Calculated properties

[GGA-PBEsol] C migration along the fcc Cu Σ11 (332)[1-10] symmetric tilt GB (remark: the same calculation in r2SCAN missed its lab check): segregation energy from its most stable site in bulk Cu (negative if bound) = -0.96 eV